Calculated properties

[harmonic transition-state theory on rev-vdW-DF2] the reaction Si3H8* → SiH3SiH2* + SiH3* on Si-terminated tetragonal MoSi2(112) precovered with 14.5 F per nm², 1.24 nm² cell (remark: this method missed its lab check on clean surfaces' barriers; the layer has a lower arrangement that the search missed; the surface itself rearranges; counts from the reactant's rearranged layer; may include a further rebuilding of the surface; no saddle, and the path may rise further): log10 of the reaction probability per collision from the gas (300 °C, if the layer doesn't block it) = -20.0
[r2SCAN+rVV10//rev-vdW-DF2] CH2CHCHC on the Ni/Si-terminated NiSi(010) surface (b < a < c setting) (remark: the same calculation in rev-vdW-DF2 missed its lab check): formation energy (against CH4(g) and H2(g)) = 3.72 eV
[r2SCAN+rVV10] one Li atom on free-standing pristine monolayer 1H-WSe2, at 2% biaxial tension, at the transition state for passing through: distance from the sheet's mid-plane = 0.37 Å, Bader charge of Li = 0.80 e, Hirshfeld moment of Li = 0.03 μB, net spin moment = 1 μB, shortest Li-W distance = 2.31 Å, shortest Li-Se distance = 2.31 Å
[HSE06-D3(BJ)//r2SCAN+rVV10] hydroxylated monoclinic ZrO2(001), with 7.5 bridging OH per nm², reaction O-TiCl3* + H2O → O-TiCl2(OH)* + HCl (co-reactant's ligand exchange; following O-H* + TiCl4 → O-TiCl3* + HCl; the grafted Ti is bonded to two O and one OH of the surface), 1.07 nm² cell: computed gap of the thin slab with its surface states (before the step) = 4.09 eV, highest occupied level of the slab (before the step, relative to vacuum) = -8.36 eV, lowest unoccupied level of the slab (before the step, relative to vacuum) = -4.28 eV, computed gap of the thin slab with its surface states (after the step, with any gaseous product gone) = 4.52 eV, highest occupied level of the slab (after the step, with any gaseous product gone, relative to vacuum) = -8.31 eV, lowest unoccupied level of the slab (after the step, with any gaseous product gone, relative to vacuum) = -3.78 eV
[HSE06-D3(BJ)//r2SCAN+rVV10] ZnF2(110), ligand transfer F* + NbCl5 → Cl* + NbFCl4, which hands Cl to a top Zn atom (originally bonded to 5 F), lateral cell area of 1.65 nm² (remark: not checked against measurements): adsorption energy before reaction (negative if bound) = -1.61 eV, reaction energy (from the separated reactants to the adsorbed products, before desorption) = -1.64 eV, reaction energy (from the separated reactants to the separated products, in the surface's lowest form found) = -0.44 eV
[r2SCAN molecular dynamics] fluorinated (-111) surface of monoclinic HfO2 with 18.3 fluorine atoms per square nanometer, one impact of a neutral 5 eV F atom, incident along the surface normal, aim point 0.1 Å from the topmost Hf, trajectory 0.54 Å from F (1.8 Å above the top) and 0.10 Å from a top Hf, T = 0 K (remark: the total energy wasn't well conserved; one trajectory, not a mean): kinetic energy of the atoms that stay (at the run's end, after 235 fs) = 2.98 eV, gain in potential energy (at the run's end, after 235 fs) = 1.50 eV, energy carried off by the damping that stands for the surrounding solid (at the run's end, after 235 fs) = 0.63 eV
[HSE06-D3(BJ)//r2SCAN+rVV10 with a ωB97M-V cluster correction] α-quartz SiO2(0001) with 9.7 F per nm², etch step (*O)2SiF2 + Cl(g) → (*O)SiClF2 + *O• (Cl• breaking the Si-O back bond, from the Si side), 1.44 nm² cell (remark: not checked against measurements; without the halogen atom's spin-orbit coupling): adsorption energy before reaction (negative if bound) = -0.16 eV, reaction energy (from the separated reactants to the product) = 1.24 eV
[DFT (r2SCAN)] In-Zn-O in the amorphous phase (In:Zn at. ratio 1:3), O atom (neighbours Zn at 1.95 Å (which has 4 O), Zn at 2.03 Å (5 O), Zn at 2.11 Å (4 O), In at 2.19 Å (5 O); 1.75 Å from the defect) at an O vacancy (charge +2; the missing O was bonded to 1 In and 2 Zn; nearest metals Zn at 2.2 Å, In at 2.2 Å, Zn at 2.2 Å, Zn at 2.5 Å and Zn at 2.8 Å) (remark: such values missed their lab check; a learned potential made the glass; the sign means little, as η is near 1): quadrupole coupling C_Q of ¹⁷O = 2.87 MHz, field-gradient asymmetry η = 0.97
[ωB97X-D3(BJ)] RuCl2(CO)2 + CH3CH2I → Ru(C2H5)Cl2I(CO)2 (gas phase, oxidative addition): Hirshfeld charge on the Ru in the first reactant = 0.47 e, C-I distance (reacting bond in the second reactant) = 2.13 Å, C-I Mayer bond order (reacting bond in the second reactant) = 1.03, Hirshfeld charge on the C at the reaction site in the second reactant = -0.08 e
[ωB97M-V/SMD//B3LYP-D4] the aqueous cleavage of the Ge-Si bond of GeH(OH)2-SiH3 (a cluster model of SiGe) by NH2O⁻, 3 further explicit waters, etchant at 1 mol/L, associative path (remark: this method missed its lab check): electronic energy of the reactant complex relative to the separated reactants = -63.2 kJ/mol, electronic energy of the first transition state relative to the separated reactants (Ge-O forms and H transfer) = -36.8 kJ/mol, electronic energy of the first intermediate relative to the separated reactants (adduct) = -65.6 kJ/mol, electronic energy of the second transition state relative to the separated reactants (Ge-Si breaks) = 21.2 kJ/mol, electronic energy of the second intermediate relative to the separated reactants (with the bond broken and a new group on the center) = 6.7 kJ/mol, electronic energy of the third transition state relative to the separated reactants (H transfer) = 25.7 kJ/mol
[r2SCAN+rVV10//rev-vdW-DF2] Ir(hfac)(CO)2 adsorbed on Ir(211) precovered with 5.5 H per nm², 1.82 nm² cell, hfac: hexafluoroacetylacetonate (remark: the same calculation in rev-vdW-DF2 missed its lab check on clean surfaces; an adsorbed state may be short-lived): change in adsorption energy from the clean surface (positive if weaker) = 1.29 eV
[DFT (PBEsol)] Ta in Im-3m, S on an interstitial site at the 90° (edge) 1/2⟨111⟩ dislocation, 1/2⟨111⟩(110) slip system, dislocation line along ⟨112⟩, one defect every 8.0 Å along the dislocation (remark: the same calculation in r2SCAN missed its lab check): binding energy to the dislocation (positive if they attract) = 1.57 eV